Calculated properties

- cubic Al1 Fe2 Si1 in Fm-3m: HSE12s electronic density of states near the Fermi level (within about 0.4 eV) 0.273 states/eV per atom
- monoclinic Ag1 Ca2 Pd2 in C2/m: r²SCAN+D3(BJ) electronic density of states near the Fermi level (within about 0.4 eV) 0.314 states/eV per atom
- orthorhombic Al2 Co2 Ta1 in Fmmm: rVV10+SOC electronic density of states near the Fermi level (within about 0.4 eV) 0.823 states/eV per atom, highest spin moment of any atom 1.362 μ_B, largest absolute orbital contribution to an atom's magnetic moment 0.047 μ_B
- Au in Im-3m: DFT-HSE06 electronic density of states near the Fermi level (within about 0.4 eV) 0.233 states/eV per atom
- orthorhombic Ca1 Cu1 Sn1 Zn2 in Fmm2: DFT-HSE06 electronic density of states near the Fermi level (within about 0.4 eV) 0.369 states/eV per atom, maximum zone-centre vibrational frequency of the computational cell 201.7 cm^-1
- monoclinic As2 Bi4 Ga1 In5 in C2, on the lattice of In5GaAs2Sb4: DFT (LDA) electronic density of states near the Fermi level (within about 0.4 eV) 0.077 states/eV per atom
- Ir2ZnGa in I4/mmm: MS-B86bl electronic density of states near the Fermi level (within about 0.4 eV) 0.306 states/eV per atom
- orthorhombic Co3 Mo1 N4 in Pmn21: DFT (LDA) electronic density of states near the Fermi level (within about 0.4 eV) 0.630 states/eV per atom
- rhombohedral Ag5 Sn1 in R32: r²SCAN-L electronic density of states near the Fermi level (within about 0.4 eV) 0.283 states/eV per atom
- TaVIr6Al4 in I4/mmm, +1.2% uniaxial strain along [001]: DFT-PBEsol electronic density of states near the Fermi level (within about 0.4 eV) 0.374 states/eV per atom, strain-induced change in total energy 1.540 meV/atom, stress along the uniaxial loading direction (positive for tension) 3.068 GPa
- tetragonal Ge1 Ta1 Ti1 in P4/nmm: HISS electronic density of states near the Fermi level (within about 0.4 eV) 0.398 states/eV per atom
- cubic Lu1 O2 Sc1 Y6 in Fm-3m: LAK electronic density of states near the Fermi level (within about 0.4 eV) 1.219 states/eV per atom